Calculated properties

Task: estimate the HSE result for the Nb_{Mg} defect in magnesium oxide (MgO) (Fm3̄m) (charge +2, spin 1/2, about D4h symmetry, nucleus: Nb with 6 O at 2.00 to 2.09 Å, part of the defect and with the most spin) (remark: transition-metal guests' couplings missed their lab check; much of the isotropic part may be the PAW potential's error; the PAW potential put a test molecule's isotropic part far off; the orbital term is left out, and may be large).
Answer: ⁹³Nb HFC principal value (smallest in magnitude) -154 MHz, ⁹³Nb principal hyperfine coupling constant of intermediate magnitude -154 MHz, ⁹³Nb principal hyperfine coupling constant of largest magnitude -476 MHz and core-polarization contribution to the ⁹³Nb isotropic hyperfine coupling constant -48.7 MHz